DFT results

[GW (G₀W₀@HSE06)] cubic SrCaAuSb (F-43m): calculated lowest direct band-gap energy E_dir = 0.756 eV
[HSE06+BSE] RaSr2Se3 (P-3m1), +1% biaxial strain in the (11-20) plane: n at 589 nm including e–h interaction = 2.563
[DFT (PBEsol)] tetragonal VPd7 (I4/mmm): DOS near E_F (about ±0.2 eV) = 1.028 states/eV per atom, Hill-averaged shear modulus G_H = 79.90 GPa, E_VRH = 212.8 GPa, elastic stiffness coefficient c11 = 275.0 GPa, elastic stiffness coefficient c12 = 178.4 GPa, elastic stiffness coefficient c13 = 178.9 GPa
[DFT (PBEsol)] trigonal TiCr2CN2 (P3m1) (remark: without LO-TO splitting): top zone-centre optical mode = 782 cm^-1
[PBEsol+DMFT] Ba2CoAuN (P4/mmm), at 1.5 GPa: calculated bandgap energy = 0.00 eV
[DFT (PBEsol)] hexagonal CaCdOSe (P6_3mc) (remark: doubtful): ε_s = 12.7
[DFT (PBEsol)] orthorhombic CaLuNO (Pmma): calculated lowest direct band-gap energy E_dir = 1.351 eV
[HSE12] CaLi2As2 (P-3m1): calculated bandgap energy = 0.00 eV
[DFT (PBEsol)] BeAl2SiP4 (I-42m): Debye temperature (elastic) = 595.2 K
[Stillinger-Weber (force field)] tetragonal ordered Hg0.8Zn0.2S (I-4m2) (remark: without LO-TO splitting): top zone-centre optical mode = 430 cm^-1
[DFT (PBEsol)] Ga2Al2N3P (Cmm2): minimum optical phonon frequency ω_min at the Γ point (imaginary modes negative) = 147.3 cm^-1
[PET-OMat-S (machine-learned potential)] Ba2Ni2SnSbGe4 (Amm2): E_form = -0.43 eV per atom